When the reaction Ir(MeCp)(cod)* + O* → Ir(cyclo[C(CH2)CHCHCHCH])(cod)* + OH* on Ir(111) (cod: 1,5-cyclooctadiene) is calculated with rev-vdW-DF2 (remark: this method missed its lab check), the E_act vs. separately adsorbed reactants is 1.14 eV.

We ran rev-vdW-DF2 on the Al(C2H5)2 + CoCl2 → Al(C2H5)2Cl + CoCl reaction with all species adsorbed on Al/Co-terminated CoAl(110) (remark: this method missed its lab check; the saddle has no imaginary mode on a rigid slab; close to its periodic image, so may depend on the cell's size; the saddle is only one stage's, and another may be higher; the barrier may be too low, as DFT didn't follow the whole path; DFT didn't follow the whole path) and found that its E_act vs. separately adsorbed reactants is 0.51 eV.